[DFT-PBEsol] In5GaAs6 (Pm, no. 6) (remark: doubtful: it includes the strain energy of another functional's geometry): enthalpy of formation = -0.22 eV per atom